DFT results

Pd₅Co₂Fe₃ [C2/m], +1.6% biaxial strain in the (100) plane, other dimensions held by LDA → magnetization M 1.5 Bohr magnetons per atom
Fe₇ScO₁₂ [Cm] by r²SCAN → magnetization M 0.2 Bohr magnetons per atom